With PET-OMat-S (machine-learned potential), we obtain for Sc4Zn3Si [R-3m] (remark: without LO-TO splitting) a highest-frequency Γ mode without LO–TO splitting of 292 cm⁻¹.
Calculations on SrSc4Ni5 [P4/mmm] with MACE-MPA-0 (machine-learned potential) (remark: without LO-TO splitting) yield a highest-frequency Γ mode without LO–TO splitting of 233 cm⁻¹.
Calculations on Au₂La₃Mg₃Pd [#189] with MACE-MPA-0 (machine-learned potential) (remark: without LO-TO splitting) yield a highest-frequency Γ mode without LO–TO splitting of 224 cm⁻¹.
With DFT (LDA), we obtain for GaI₄Y [#12] (remark: without LO-TO splitting) a highest-frequency Γ mode without LO–TO splitting of 186 cm⁻¹.
Calculations on Mg2LaPt [Cmcm] with PET-OMAD-S (machine-learned potential) (remark: without LO-TO splitting) yield a highest-frequency Γ mode without LO–TO splitting of 261 cm⁻¹.
With PET-MAD-S 1.6 (machine-learned potential), we obtain for C₄Ta₂TiW [#119] (remark: without LO-TO splitting) a highest-frequency Γ mode without LO–TO splitting of 625 cm⁻¹.
With MACE-MPA-0 (machine-learned potential), we obtain for Sc3C [R-3m] (remark: without LO-TO splitting) a highest-frequency Γ mode without LO–TO splitting of 408 cm⁻¹.
Calculations on Fe₄Rh₅Zn [#123] with DFT-PBEsol (remark: without LO-TO splitting) yield a highest-frequency Γ mode without LO–TO splitting of 257 cm⁻¹.
Calculations on Ni₄Pd [#87] with SevenNet-l3i5 (machine-learned potential) (remark: without LO-TO splitting) yield a highest-frequency Γ mode without LO–TO splitting of 239 cm⁻¹.
With DFT-r2SCAN, we obtain for CoCuIrRh [#156] (remark: without LO-TO splitting) a highest-frequency Γ mode without LO–TO splitting of 297 cm⁻¹.
Calculations on Fe₃Ni₅Pt₂ [#123] with SevenNet-0 (machine-learned potential) (remark: without LO-TO splitting) yield a highest-frequency Γ mode without LO–TO splitting of 317 cm⁻¹.
With DFT-PBEsol, we obtain for CoFe₂NiPt₂ [#99] (remark: without LO-TO splitting) a highest-frequency Γ mode without LO–TO splitting of 272 cm⁻¹.
Calculations on Au₂Pd₅Zn₂ [#12] with DFT-PBEsol (remark: without LO-TO splitting) yield a highest-frequency Γ mode without LO–TO splitting of 216 cm⁻¹.
Calculations on Ba₂Ca₄Sr₃ [#12] with MACE-MPA-0 (machine-learned potential) (remark: without LO-TO splitting) yield a highest-frequency Γ mode without LO–TO splitting of 122 cm⁻¹.
With SevenNet-0 (machine-learned potential), we obtain for Ba₂GaMg₂ [#15] (remark: without LO-TO splitting) a highest-frequency Γ mode without LO–TO splitting of 171 cm⁻¹.
Calculations on GaSnTi₄ [#187] with PET-OMAD-S (machine-learned potential) (remark: without LO-TO splitting) yield a highest-frequency Γ mode without LO–TO splitting of 305 cm⁻¹.